Crystal	Method	Remark	κ_AF(300 K) [W m-1 K-1]	D_th at 300 K [mm²/s]
a-Si89N11 (2.247 g/cc)	r2SCAN+rVV10	a learned potential made the glass; this method failed its lab check; its conductivities tend to be low	0.733	0.445
amorphous 71.8HfO2–14.7La2O3–13.5Al2O3 (mol%)	r2SCAN+rVV10	a learned potential made the glass; this method failed its lab check; its conductivities tend to be low	0.791	0.329
amorphous 31.1Ta2O5–24.6Nb2O5–36.1ZrO2–8.2Y2O3 (mol%)	r2SCAN+rVV10	a learned potential made the glass; this method failed its lab check; its conductivities tend to be low	0.754	0.336
amorphous Ge25Se50Te25	r2SCAN+rVV10	a learned potential made the glass; this method failed its lab check; its conductivities tend to be low	0.130	0.106
a-Ge28Si17Te29Se26	r2SCAN+rVV10	a learned potential made the glass; this method failed its lab check; its conductivities tend to be low	0.145	0.114
a-Si0.62Al0.38O1.551N0.172	r2SCAN+rVV10	a learned potential made the glass; this method failed its lab check; its conductivities tend to be low	1.07	0.532
a-Ge16Te42Se29S13	r2SCAN+rVV10	a learned potential made the glass; this method failed its lab check; its conductivities tend to be low	0.124	0.103
a-Ge22Sb18Se60	r2SCAN+rVV10	a learned potential made the glass; this method failed its lab check; its conductivities tend to be low	0.156	0.119
amorphous 64.6SiO2–22B2O3–13.4ZrO2 (mol%)	r2SCAN+rVV10	a learned potential made the glass; the cells have voids; this method failed its lab check; its conductivities tend to be low	0.717	0.411
amorphous Ti37La36Hf27 oxide	r2SCAN+rVV10	a learned potential made the glass; this method failed its lab check; its conductivities tend to be low	0.785	0.332
a-N43Si31H26 (2.112 g/cc)	r2SCAN+rVV10	a learned potential made the glass; this method failed its lab check; its conductivities tend to be low	0.800	0.457
a-Ge33Te49S18	r2SCAN+rVV10	a learned potential made the glass; this method failed its lab check; its conductivities tend to be low	0.132	0.108
amorphous 66.7In2O3–33.3SiO2 (mol%)	r2SCAN+rVV10	a learned potential made the glass; this method failed its lab check; its conductivities tend to be low	0.677	0.288
amorphous 66.7ZrO2–26Bi2O3–7.3Nb2O5 (mol%)	r2SCAN+rVV10	a learned potential made the glass; this method failed its lab check; its conductivities tend to be low	0.718	0.316
amorphous 80Al2O3–20P2O5 (mol%)	r2SCAN+rVV10	a learned potential made the glass; this method failed its lab check; its conductivities tend to be low	1.12	0.515
amorphous Ge84Al16 oxide	r2SCAN+rVV10	a learned potential made the glass; this method failed its lab check; its conductivities tend to be low	0.623	0.324